Computed values

Ba2SI2 (C2/m) was studied in HSE06+D3, where its lattice parameter a equals 4.761 Å, its lattice parameter c equals 33.02 Å, its D_calc equals 4.308 g cm⁻³, its average nearest-neighbor distance equals 3.312 Å and its average distance from Ba to its 6 nearest neighbors equals 3.326 Å.